Simulation summary

Within GGA-PBEsol, Au3PbSi (space group Amm2) is found to have a formation energy of -0.05 eV per atom.
Within r²SCAN, CsRuPt3P2 (space group Amm2) is found to have a formation energy of -0.49 eV per atom.
Zn2VPO6 (space group R3) was studied in r2SCAN+U, where its formation energy equals -2.02 eV per atom.
KCl3 (space group C2/m) was studied in r2SCAN+rVV10, where its formation energy equals -1.23 eV per atom.